Calculated properties

r²SCAN predicts that an O atom (bonded to 3 Ga; 3.39 Å from the defect) at an O vacancy (charge 0; the missing O was bonded to 1 In, 1 Ga and 1 Zn; nearest metals In at 1.5 Å, Zn at 1.7 Å, Ga at 2.7 Å, Zn at 2.9 Å and Zn at 3.5 Å) in amorphous InGaZnO4 of low density (4.75 g/cm³) (remark: such values missed their lab check; a learned potential made the glass; includes a lasting rearrangement of the glass) has a NQCC C_Q for ¹⁷O of 3.16 MHz and a quadrupolar asymmetry of 0.10.